{"formula": "IrCl(CO)3 adsorbed on Si-terminated IrSi(011) (axes b < a < c) precovered with 10.2 H per nm²", "case": "1.57 nm² cell", "xc": "r²SCAN+rVV10//rev-vdW-DF2", "remark": "the same calculation in rev-vdW-DF2 missed its lab check on clean surfaces; the layer rearranges into a higher form than its reference, and a lower one may exist; an adsorbed state may be short-lived; it may split as it lands", "change in adsorption energy from the clean surface (positive if weaker) [eV]": 0.94}
{"formula": "cleavage of the Ge–Ge bond in Ge(GeH3)(OH)2-GeH3 (Ge cluster model) by HF in aqueous solution", "case": "no further explicit waters, etchant at 1 mol/L, an alternative to the lowest path found, dissociative path", "xc": "r²SCAN-D4/SMD//B3LYP-D4", "remark": "this method missed its lab check; ωB97M-V's barriers for Ge and SiGe are far above those from measured etch rates", "Gibbs energy barrier at 25 °C (largest rise from the reactants or any minimum reached first) [kJ/mol]": 174.0}
{"formula": "Si", "sg": "Fd-3m", "case": "Mo_i at the Frank partial (vacancy type), Burgers vector 1/3⟨111⟩, line along ⟨110⟩, fault plane (111), core structure: 5/7 ring, with every atom fourfold, one defect per 15.4 Å of line", "xc": "r2SCAN", "distance from Mo to its nearest atom (in the bulk, charge 0) [Å]": 2.44, "Löwdin charge of Mo (in the bulk, charge 0) [e]": 0.10, "relaxation volume (in the bulk, charge 0) [Å³]": 3.0}
{"formula": "monoclinic HfO2", "sg": "P21/c", "case": "P dopant on an O site, net defect charge +1, phosphorus displaced on relaxation to a quasi-interstitial position by the empty threefold oxygen site", "xc": "r2SCAN", "distance from P to O (the nearest O among the neighbors of P and of its starting site) [Å]": 1.77, "stretching force constant between P and O (the nearest O among the neighbors of P and of its starting site) [eV/Å²]": 10.7, "distance from P to Hf (the 2 nearest Hf among the neighbors of P and of its starting site) [Å]": 2.47, "stretching force constant between P and Hf (the 2 nearest Hf among the neighbors of P and of its starting site) [eV/Å²]": 10.0, "distance from P to Hf (the 3rd nearest Hf among the neighbors of P and of its starting site) [Å]": 2.55, "stretching force constant between P and Hf (the 3rd nearest Hf among the neighbors of P and of its starting site) [eV/Å²]": 6.6}
{"formula": "CH3OH* decomposition to CH3O* + H* over Ru(10-15) in the presence of coadsorbed ethylcyclopentadienyl (EtCp) at 1.8 nm⁻²", "case": "supercell area of 1.69 nm²", "xc": "optB88-vdW//rev-vdW-DF2", "remark": "the same calculation in rev-vdW-DF2 missed its lab check on clean surfaces' barriers; the clean surface's cell may differ in width", "energy of the transition state less that on the clean surface, both relative to the gas [eV]": 0.30}
{"formula": "Pt(111), with a quarter layer of O in fcc hollows (2×2)", "case": "recoil ejection of O from the surface, outermost O atom with 3 O-Pt bonds to the surface, 4.428 eV recoil along the outward surface normal, 1.07 nm² cell, 0 K, single trajectory", "xc": "r²SCAN molecular dynamics", "force pulling the O back (at 7.76 fs) [eV/Å]": 4.00, "force pulling the O back (at 18.26 fs) [eV/Å]": 2.47, "force pulling the O back (at 34.55 fs) [eV/Å]": 0.69, "force pulling the O back (at 55.55 fs) [eV/Å]": 0.49}
{"formula": "amorphous 3:1:1 indium-gallium-zinc oxide", "case": "In atom (bonded to 6 O; 3.85 Å from the defect) at interstitial H (charge -1; as H on metal; nearest metals In at 1.8 Å, In at 2.2 Å, In at 2.8 Å, Ga at 3.6 Å and In at 3.6 Å)", "xc": "r2SCAN", "remark": "not checked against measurements; a learned potential made the glass; the structure isn't a minimum in HSE06; usually not the lowest form at this charge; includes a lasting rearrangement of the glass; without the cell's charged background, about 0.2 eV higher per unit of positive charge; with the core hole its sign may differ", "initial-state In 1s binding-energy shift (relative to its element's mean in the defect-free film) [eV]": 0.14, "initial-state In 1s binding-energy shift (relative to the same atom without the defect) [eV]": 0.18}
{"formula": "non-crystalline In-Zn oxide of metal composition In:Zn = 1:1", "case": "In atom (bonded to 6 O; 3.99 Å from the defect) at an O vacancy (charge 0; the missing O was bonded to 1 In and 2 Zn; nearest metals Zn at 1.4 Å, Zn at 1.7 Å, In at 1.9 Å, Zn at 3.4 Å and Zn at 3.5 Å)", "xc": "r2SCAN", "remark": "not checked against measurements; a learned potential made the glass; with the core hole its sign may differ", "initial-state In 1s binding-energy shift (relative to its element's mean in the defect-free film) [eV]": -0.45, "initial-state In 1s binding-energy shift (relative to the same atom without the defect) [eV]": -0.03}
{"formula": "GaSb-I", "case": "Sb vacancy defect next to a Ga vacancy defect, charge state 0", "xc": "r2SCAN", "Bader charge of Sb (mean over 3 atoms 3.0 Å from the defect's centre) [e]": -0.20, "Bader charge of Ga (mean over 2 atoms 3.8 Å from the defect's centre) [e]": 0.30, "Bader charge of Ga (one atom 3.9 Å from the defect's centre) [e]": 0.31, "Bader charge of Ga (mean over 6 atoms 4.5 Å from the defect's centre) [e]": 0.29, "Bader charge of Ga (mean over 3 atoms 5.3 Å from the defect's centre) [e]": 0.29, "Bader charge of Sb (mean over 2 atoms 5.5 Å from the defect's centre) [e]": -0.33}
{"formula": "dissociation of adsorbed MoF5 into MoF4* and F* on Si-terminated MoSi2(112) (tetragonal phase) bearing 6.5 CH3 per nm²", "case": "supercell area of 1.24 nm²", "xc": "harmonic transition-state theory on rev-vdW-DF2", "remark": "this method missed its lab check on clean surfaces' barriers; the layer has a lower arrangement that the search missed; the saddle has no imaginary mode on a rigid slab; the surface itself rearranges; the layer rearranges into a higher form than its reference, and a lower one may exist; may include a further rebuilding of the surface; may be too fast, as any rise to the separated fragments isn't counted", "log10 of the reaction probability per collision from the gas (300 °C, if the layer doesn't block it)": -1.3}
{"formula": "ferroelectric LiNbO3", "sg": "R3c", "case": "interstitial Fe", "xc": "r2SCAN", "remark": "a lower state may be missing; the guest may have taken a host atom's site", "local moment on the Fe atom (charge +2, in its PAW sphere) [μB]": 3.68, "local moment on the Fe atom (charge +1, in its PAW sphere) [μB]": 3.45}
{"formula": "α-quartz SiO2", "sg": "P3221", "case": "As on Si's site next to S on O's site, charge 0, spin 1/2, about C1 symmetry, nucleus: O with 2 Si at 1.61 Å, 6.27 Å from the atom with the most spin", "xc": "DD-PBE0 on HSE06 geometries", "isotropic ¹⁷O hyperfine coupling a [MHz]": -4.97, "axial ¹⁷O hyperfine coupling b (A∥ = a + 2b) [MHz]": -1.39, "quadrupole coupling eQVzz/h of ¹⁷O [MHz]": -5.23, "net spin on the atom (in its Voronoi cell) [electrons]": 0.007}
{"formula": "Re_3 cluster on monolayer WS2", "case": "most stable isomer lying flat on the surface", "xc": "r²SCAN+rVV10", "remark": "the program warned about an electronic state", "shortest Re-Re distance within the cluster [Å]": 2.29, "shortest distance to a surface S atom [Å]": 2.27, "net Bader charge on the cluster [e]": 0.77, "net Hirshfeld spin moment on the cluster [μB]": 3.1, "adhesion energy against the free cluster frozen in this shape (positive if bound) [eV]": 3.06}
{"formula": "outward diffusion of O at the Pd(111) surface", "case": "the most weakly bound atom of an adsorbed layer of 5.0 O atoms/nm² (3 per cell), with the others left on the surface, from its most stable site up to 2.15 Å deep to that on the surface", "xc": "r²SCAN+rVV10 + harmonic transition-state theory on rescaled rev-vdW-DF2 geometries and vibrations", "remark": "not checked against measurements", "log10 of the rate constant in s⁻¹ (200 °C)": 11.0, "log10 of the rate constant in s⁻¹ (300 °C)": 11.3, "log10 of the rate constant in s⁻¹ (400 °C)": 11.6}
{"formula": "adsorbate-free Cu (100) facet", "case": "Si atom (in SiH3; bonded to 3 H, and to 4 Cu of the surface; one of 2 alike) of reacted Si2H6 (split into 2 × SiH3 (on Cu)), adsorbed at an areal density of 0.99/nm²", "xc": "r²SCAN+rVV10", "remark": "other products may be lower", "shortest bond length Si-H [Å]": 1.49, "longest bond length Si-H [Å]": 1.62, "shortest bond length Si-Cu (to the surface) [Å]": 2.39, "longest bond length Si-Cu (to the surface) [Å]": 2.44, "height above the adsorbate-free surface's top heavy atom [Å]": 1.6}
{"formula": "second transition state in the aqueous cleavage of the Si-O bond of SiF3-OZr(OH)3 (a cluster model of a silicate of Zr) by H3PO4", "case": "3 further explicit waters, etchant at 1 mol/L, associative path; at this point: 2 H transfers", "xc": "B3LYP-D4/C-PCM", "Si-O distance (bond to the leaving group) [Å]": 1.669, "magnitude of the imaginary frequency [cm-1]": 706}
{"formula": "RuTi intermetallic", "sg": "Pm-3m", "case": "F bound to the Ti vacancy", "xc": "PBEsol on rescaled r²SCAN geometries", "remark": "not checked against measurements", "log10 of the vacancies per host atom needed to trap half of the F (100 °C)": -33.0, "log10 of the vacancies per host atom needed to trap half of the F (400 °C)": -18.6, "log10 of the vacancies per host atom needed to trap half of the F (800 °C)": -12.0}
{"formula": "amorphous SiO2 on amorphous InGaZnO4", "case": "added O atom (bonded to 2 Si at 1.59 to 1.73 Å with an angle of 148°; 1.6 Å into the amorphous SiO2 from the interface) at interstitial O (charge -2; 1.6 Å into the amorphous SiO2 from the interface) in a stack", "xc": "r²SCAN ΔSCF on HSE06 geometries", "remark": "atoms' shifts narrowly missed their lab check; one small model of the interface; includes a wider rearrangement of the stack; atoms move off their sites; includes this model's interface dipole", "core-level O 1s binding-energy shift (relative to the mean line inside the amorphous InGaZnO4 without the defect) [eV]": -0.12}
{"formula": "the aqueous oxidation of the Ge-Si bond of Ge(OH)F2-SiH3 (a cluster model of SiGe) by H2O2", "case": "3 further explicit waters, etchant at 1 mol/L, multistep oxidation", "xc": "r²SCAN-D4/SMD//B3LYP-D4", "remark": "this method missed its lab check", "Gibbs energy of the fourth intermediate relative to the separated reactants (with the bond broken and nothing in its place, 25 °C) [kJ/mol]": -43.0, "Gibbs energy of the fifth transition state relative to the separated reactants (Ge-O forms, O-O breaks and 3 H transfers, 25 °C) [kJ/mol]": -14.5, "Gibbs energy of the product complex relative to the separated reactants (25 °C) [kJ/mol]": -434.2}
{"formula": "non-crystalline In-Ga oxide of metal composition In:Ga = 1:5", "case": "O atom (neighbours Ga at 1.84 Å (which has 4 O), Ga at 1.85 Å (4 O), In at 2.19 Å (6 O)), pristine, quenched model 8", "xc": "r²SCAN ΔSCF", "remark": "not checked against measurements; a learned potential made the glass", "core-level O 1s binding-energy shift (relative to its element's mean in the defect-free film) [eV]": -0.04}
{"formula": "hydroxylated hexagonal La2O3(0001) with a surface OH concentration of 10.0 × 10¹⁴ cm⁻²", "case": "reaction O-La(iPrCp)2* + H2O → O-La(iPrCp)(OH)* + iPrCpH (co-reactant's ligand exchange; following O-H* + La(iPrCp)3 → O-La(iPrCp)2* + iPrCpH; the grafted La is bonded to one O and two OH of the surface), 1.20 nm² supercell", "xc": "HSE06-D3(BJ)//r²SCAN+rVV10", "remark": "r2SCAN+rVV10 missed its lab check on barriers; the barrier may be largely the molecule's release from another site", "activation barrier (from the adsorbed state) [eV]": 0.86, "transition-state energy (relative to the separated reactants) [eV]": 0.16, "reverse barrier (from the adsorbed products) [eV]": 0.13}
{"formula": "Langmuir–Hinshelwood step Mo(C6H6)(CO)3* + O* → Mo(C6H6)(CO)2* + CO2* on the (110) surface of Mo precovered with 9.1 O per nm²", "case": "supercell area of 1.75 nm²", "xc": "rev-vdW-DF2", "remark": "this method missed its lab check on clean surfaces' barriers; the barrier may be far too high, as the path may not begin at the reactant's lowest pose; the clean surface's cell may differ in width; the clean surface's value is doubtful", "energy of the transition state less that on the clean surface, both relative to the gas [eV]": 3.47}
{"formula": "cubic O3Y2", "sg": "Ia-3", "case": "Si dopant on an Y site next to a N dopant on an O site, charge +1, C1 symmetry, atom: the defect's Si, with 3 O and 1 N as neighbours", "xc": "r2SCAN", "single-atom (Einstein) wavenumber (stiffest axis, with all other atoms held) [cm-1]": 583, "single-atom (Einstein) wavenumber (middle axis, with all other atoms held) [cm-1]": 558, "single-atom (Einstein) wavenumber (softest axis, with all other atoms held) [cm-1]": 532}
{"formula": "reduced-density amorphous InGaZnO4 (ρ = 5.24 g cm⁻³)", "case": "O atom (neighbours Ga at 1.81 Å (which has 4 O), In at 2.06 Å (5 O), In at 2.11 Å (6 O); 2.13 Å from the defect) at an O vacancy (charge +2; the missing O was bonded to 1 In, 1 Ga and 1 Zn; nearest metals Ga at 2.4 Å, In at 2.5 Å, Zn at 2.6 Å, Ga at 2.8 Å and Zn at 3.3 Å), broadening width 1 eV, energies corrected to reproduce the experimental peak in ZnO", "xc": "r²SCAN with a full core hole", "remark": "such values missed their lab check; a learned potential made the glass", "onset of the O K-edge absorption (where the cross-section reaches 0.25 Mb) [eV]": 532.07, "centroid of the O K-edge absorption (over 528 to 548 eV) [eV]": 538.64, "peak energy of the O K-edge absorption (1st of 3 peaks) [eV]": 534.1, "peak energy of the O K-edge absorption (2nd of 3 peaks) [eV]": 536.6, "peak energy of the O K-edge absorption (3rd of 3 peaks) [eV]": 540.2}
{"formula": "α-Ga2O3 (R-3c) with H on 2.08% of the O sites (1.3×10²¹ cm⁻³)", "case": "periodic array of neutral dopants, at the undoped r2SCAN lattice, no spin-orbit coupling", "xc": "HSE06 on r²SCAN geometries", "remark": "this method missed its lab check", "optical effective mass (undoped host with as many electrons in rigid bands) [m_e]": 0.422, "unscreened plasma energy (undoped host with as many electrons in rigid bands) [eV]": 2.06}
{"formula": "reaction Rh(C2H4)2(acac)* → Rh(C2H4)2* + acac* on Rh(111) precovered with 1.3 acac per nm²", "case": "1.57 nm² cell, acac: acetylacetonate", "xc": "optB88-vdW//rev-vdW-DF2", "remark": "the same calculation in rev-vdW-DF2 missed its lab check on clean surfaces' barriers; any barrier to entering the layer is left out", "energy of the transition state relative to the gas-phase reactant [eV]": -1.86}
{"formula": "alpha-GaN", "case": "Cd dopant on a Ga site next to an As dopant on a N site, charge 0, spin 1/2, about Cs symmetry, nucleus: Cd with 3 N at 2.12 to 2.13 Å and 1 As at 2.47 Å, part of the defect, 2.47 Å from the atom with the most spin", "xc": "HSE06", "net spin on the atom (in its Voronoi cell) [electrons]": 0.099, "net s spin on the atom (in its PAW sphere) [electrons]": -0.009, "net p spin on the atom (in its PAW sphere) [electrons]": 0.049, "net d spin on the atom (in its PAW sphere) [electrons]": 0.043, "net f spin on the atom (in its PAW sphere) [electrons]": 0.005}
{"formula": "shorted FeCAP made of (001)-oriented Pca21 HfO2 and (111)-oriented, titanium-terminated TiN electrodes", "case": "8 cation planes thick, rock-salt TiN strained to fit the film, abrupt single-domain model, polarization counted from cubic fluorite, with 1/2 O removed for each outermost cation at its top interface, polarized away from the top interface, planes counted from the interface that the polarization points away from", "xc": "r²SCAN+rVV10", "remark": "not checked against measurements", "mean cation Bader charge in cation plane 7 [e]": 2.64, "mean cation Bader charge in cation plane 8 [e]": 1.89}
{"formula": "Si(001)–SiO2 interface model 2", "case": "Si atom (bonded to 1 H at 1.50 Å, 2 O at 1.64 Å and 1 Si at 2.28 Å; bonded to the added H; 0.5 Å into the amorphous SiO2 from the interface) at interstitial H (charge 0; spin moment 1 μB; 0.1 Å into the Si from the interface) in a stack", "xc": "HSE06 ΔSCF", "remark": "atoms' shifts narrowly missed their lab check; one small model of the interface; the mean of any spin-split line; the frozen core made Si's shifts 12% too large in test molecules; includes this model's interface dipole", "core-level Si 2p binding-energy shift (relative to the mean line inside the Si without the defect) [eV]": 1.86}
{"formula": "free-standing (001) slab of monoclinic (P21/c) HfO2 with 6 cation layers", "case": "2×1 cell, bare, 2 In_Hf + 1 V_O per 53 Å² cell, dopants in the second cation layer", "xc": "r²SCAN+rVV10", "remark": "this method missed its lab check", "segregation energy from the film's middle (negative if favorable) [eV per In]": -0.131}
{"formula": "interstitial Bi in porous organosilicate glass (SiCOH) (methyl:Si ratio 2:3)", "case": "Fermi level at the middle of the band gap", "xc": "r²SCAN+rVV10 on r²SCAN geometries", "remark": "not checked against measurements; the glass is a bond-switching model", "most stable charge state [e]": 0.00}
{"formula": "nickel silicide NiSi", "sg": "Pnma", "case": "nitrogen-oxygen complex with each atom occupying its own nickel vacancy in an off-centre position, MnP-type structure, 96-site supercell, pair separation 4.03 Å (ideal site separation 2.69 Å), no shared host neighbours, N coordinated by 3 Si and 1 Ni, O by 3 Si", "xc": "r2SCAN", "remark": "not checked against measurements; may include binding to the vacancies beside the guests; the interaction reaches far, so further shells and periodic images may matter", "binding energy (positive if they attract) [eV]": -0.136}